Computed values

With ωB97M-V//ωB97X-D3(BJ), we obtain for gas-phase fragmentation of the TiCl4(NH3)⁻ anion to Cl⁻ and neutral TiCl3(NH3) (remark: not checked against measurements; far from the other functionals) a dissociation energy at 0 K of 2.28 eV.

Calculations on anion dissociation (IrCl(CO)⁻ → Ir(CO)⁻ + Cl, gas phase) with ωB97M-V//ωB97X-D3(BJ) (remark: not checked against measurements; unsure, as CCSD(T) disagrees; includes a large, rough spin-orbit shift) yield a dissociation energy at 0 K of 5.76 eV.